{"formula": "orthorhombic ScHfSi2(001)", "sg": "Amm2", "xc": "the study of adsorption in HSE06 (starting from r2SCAN's structures)", "HSE06 adsorption energy of O [eV]": -1.56}
{"formula": "tetragonal NiRhAs(111)", "sg": "P4/nmm", "xc": "the study of adsorption in HSE06 (starting from r2SCAN's structures)", "HSE06 adsorption energy of O [eV]": 1.06, "HSE06 adsorption energy of N [eV]": 0.69, "HSE06 adsorption energy of N relative to that of O [eV]": -0.374}
{"formula": "cubic ordered In0.75Al0.25Sb(100)", "sg": "P-43m", "xc": "the study of adsorption in HSE06 (starting from r2SCAN+rVV10's structures)", "HSE06 adsorption energy of O [eV]": 0.33, "HSE06 adsorption energy of S [eV]": 0.02, "HSE06 adsorption energy of O relative to that of S [eV]": 0.31}
{"formula": "antifluorite Mg2Ge", "sg": "Fm-3m", "case": "(110) surface", "xc": "the study of adsorption in HSE06 (starting from r2SCAN+rVV10's structures)", "HSE06 adsorption energy of O [eV]": -0.29, "HSE06 adsorption energy of S [eV]": -1.08, "HSE06 adsorption energy of O relative to that of S [eV]": 0.795}
{"formula": "tetragonal AgIn3As2Te2(100)", "sg": "P-4m2", "xc": "the study of adsorption in HSE06 (starting from r2SCAN+rVV10's structures)", "remark": "on one of two sides that nearly tie", "HSE06 adsorption energy of O [eV]": 1.47, "HSE06 adsorption energy of S [eV]": 0.26, "HSE06 adsorption energy of O relative to that of S [eV]": 1.209}
{"formula": "trigonal CaAl2Ge2(0001)", "sg": "P-3m1", "xc": "the study of adsorption in HSE06 (starting from r2SCAN's structures)", "HSE06 adsorption energy of O [eV]": 0.41}
{"formula": "CuAu-I ordered In0.5Ga0.5As(112)", "sg": "P-4m2", "xc": "the study of adsorption in HSE06 (starting from r2SCAN's structures)", "HSE06 adsorption energy of O [eV]": 1.12, "HSE06 adsorption energy of S [eV]": 0.18, "HSE06 adsorption energy of O relative to that of S [eV]": 0.94}
{"formula": "hP12-WB2(10-12)", "sg": "P63/mmc", "xc": "the study of adsorption in HSE06 (starting from r2SCAN's structures)", "HSE06 adsorption energy of O [eV]": -1.448}
{"formula": "tetragonal ordered InAs0.25P0.75(102)", "sg": "I-42m", "xc": "the study of adsorption in HSE06 (starting from r2SCAN+rVV10's structures)", "HSE06 adsorption energy of O [eV]": 1.07, "HSE06 adsorption energy of S [eV]": 0.37, "HSE06 adsorption energy of O relative to that of S [eV]": 0.705}
{"formula": "BiScS3", "sg": "P21/m", "case": "(10-1) surface", "xc": "the study of adsorption in HSE06 (starting from r2SCAN+rVV10's structures)", "HSE06 adsorption energy of O [eV]": 1.54, "HSE06 adsorption energy of S [eV]": 0.43, "HSE06 adsorption energy of O relative to that of S [eV]": 1.11}
{"formula": "BeGeP2", "sg": "I-42d", "case": "(110) surface", "xc": "the study of adsorption in HSE06 (starting from r2SCAN's structures)", "HSE06 adsorption energy of O [eV]": -0.07, "HSE06 adsorption energy of S [eV]": -0.18, "HSE06 adsorption energy of O relative to that of S [eV]": 0.11}
{"formula": "monoclinic Cu2HgSnTe3Se(001)", "sg": "Cm", "xc": "the study of adsorption in HSE06 (starting from r2SCAN+rVV10's structures)", "remark": "on one of two sides that nearly tie", "HSE06 adsorption energy of O [eV]": 1.94, "HSE06 adsorption energy of S [eV]": 0.91, "HSE06 adsorption energy of O relative to that of S [eV]": 1.03}
{"formula": "hexagonal Zr4AlN2(0001)", "sg": "P63/mmc", "xc": "the study of adsorption in HSE06 (starting from r2SCAN's structures)", "HSE06 adsorption energy of O [eV]": -3.281}
{"formula": "tetragonal W2B(001)", "sg": "I4/mcm", "xc": "the study of adsorption in HSE06 (starting from r2SCAN's structures)", "HSE06 adsorption energy of O [eV]": -1.858}
{"formula": "hexagonal ScNi2Ge(0001)", "sg": "P63/mmc", "xc": "the study of adsorption in HSE06 (starting from r2SCAN's structures)", "HSE06 adsorption energy of O [eV]": -2.733}
{"formula": "tetragonal ordered CdTe0.5Se0.5(112)", "sg": "P-4m2", "xc": "the study of adsorption in HSE06 (starting from r2SCAN+rVV10's structures)", "HSE06 adsorption energy of O [eV]": 2.43, "HSE06 adsorption energy of S [eV]": 0.88, "HSE06 adsorption energy of O relative to that of S [eV]": 1.55}
{"formula": "tetragonal AgMg2InTe4(102)", "sg": "I-42m", "xc": "the study of adsorption in HSE06 (starting from r2SCAN+rVV10's structures)", "HSE06 adsorption energy of O [eV]": 0.99, "HSE06 adsorption energy of S [eV]": 0.26, "HSE06 adsorption energy of O relative to that of S [eV]": 0.73}
{"formula": "trigonal Pb2GeTeSe2(11-20)", "sg": "P3m1", "xc": "the study of adsorption in HSE06 (starting from r2SCAN+rVV10's structures)", "HSE06 adsorption energy of O [eV]": 1.22, "HSE06 adsorption energy of S [eV]": 0.20, "HSE06 adsorption energy of O relative to that of S [eV]": 1.02}
{"formula": "monoclinic Zr3NiGe3(001)", "sg": "C2/m", "xc": "the study of adsorption in HSE06 (starting from r2SCAN's structures)", "HSE06 adsorption energy of O [eV]": -1.099}
{"formula": "orthorhombic KSn3As3(001)", "sg": "Pnma", "xc": "the study of adsorption in HSE06 (starting from r2SCAN+rVV10's structures)", "HSE06 adsorption energy of O [eV]": 0.47}
{"formula": "BaYCuS3", "sg": "Cmcm", "case": "(130) surface", "xc": "the study of adsorption in HSE06 (starting from r2SCAN's structures)", "HSE06 adsorption energy of O [eV]": 1.64, "CO adsorption energy (HSE06) [eV]": -0.42, "difference in adsorption energy (O minus CO) at the HSE06 level [eV]": 2.06}
{"formula": "tetragonal Nb3Mo(110)", "sg": "P4/mmm", "xc": "the study of adsorption in HSE06 (starting from r2SCAN's structures)", "HSE06 adsorption energy of O [eV]": -2.345}
{"formula": "Ti4SiN3", "sg": "P63/mmc", "case": "(10-10) surface", "xc": "the study of adsorption in HSE06 (starting from r2SCAN's structures)", "HSE06 adsorption energy of O [eV]": -1.455}
{"formula": "orthorhombic AgCdGaTe3(310)", "sg": "C2221", "xc": "the study of adsorption in HSE06 (starting from r2SCAN+rVV10's structures)", "HSE06 adsorption energy of O [eV]": 1.71, "HSE06 adsorption energy of S [eV]": 0.61, "HSE06 adsorption energy of O relative to that of S [eV]": 1.10}